First-principles data

We ran r²SCAN on Sn5O2(PO4)2 (P-1) and found that its mh at 12° to [100] is 0.81 m₀, its hole effective mass mh* at 15° from the b* axis is 4.3 m₀ and its hole effective mass mh* at 11° from [001] is 6.0 m₀.
When Rb3SmDy2Se6 (C2/m) is calculated with r2SCAN+rVV10, the effective mass of holes in the a direction is 0.52 m₀, the effective mass of holes in the b direction is 0.52 m₀ and the out-of-plane hole effective mass (⊥ ab) is 3.4 m₀.
When SrY2PtO6 (P2_1/c) is calculated with r²SCAN, the mh at 3° to [100] is 1.5 m₀, the effective mass of holes in the b direction is 4.5 m₀ and the hole effective mass at 3° from the normal to the ab plane is 7.7 m₀.
We ran r²SCAN on Li2PbBeO4 (I-4) and found that its in-plane (ab) hole effective mass is 3.1 m₀ and its mh* along c is 2.4 m₀.
When Fr4ZnAs2 (R-3m) is calculated with r2SCAN+rVV10, the in-plane (ab) hole effective mass is 1.1 m₀ and the mh* along c is 1.2 m₀.
We ran r2SCAN+rVV10 on RbKAs2S4 (C2) and found that its hole effective mass mh* at 2° from [001] is 2.1 m₀, its hole effective mass at 2° from the a* axis is 6.4 m₀ and its effective mass of holes in the b direction is 11 m₀.
We ran r²SCAN on MgBe2N2 (P-3m1) and found that its in-plane (ab) hole effective mass is 1.0 m₀ and its mh* along c is 2.9 m₀.
We ran r2SCAN+rVV10 on C12H8Ca2O6 (P2_1/c) and found that its effective mass of holes in the b direction is 3.3 m₀ and its mh* along c is 3.7 m₀.
We ran r2SCAN+rVV10 on CsRbAuAs (P2_1/m) and found that its mh at 14° to [100] is 1.2 m₀, its effective mass of holes in the b direction is 1.7 m₀ and its hole effective mass at 14° from the normal to the ab plane is 3.9 m₀.
When Rb5ScO4 (Pmmn) is calculated with r²SCAN, the effective mass of holes in the a direction is 3.9 m₀, the mh* along c is 4.4 m₀ and the effective mass of holes in the b direction is 7.3 m₀.
When C15H7NO3 (P2_1) is calculated with r2SCAN+rVV10, the effective mass of holes in the b direction is 2.8 m₀, the mh at 5° to [100] is 11 m₀ and the hole effective mass at 5° from the normal to the ab plane is 40 m₀.
When CdIn2NpCl8 (P2/m) is calculated with r2SCAN+rVV10, the hole effective mass at 2° from the normal to the ab plane is 1.0 m₀, the effective mass of holes in the b direction is 3.5 m₀ and the mh at 2° to [100] is 8.7 m₀.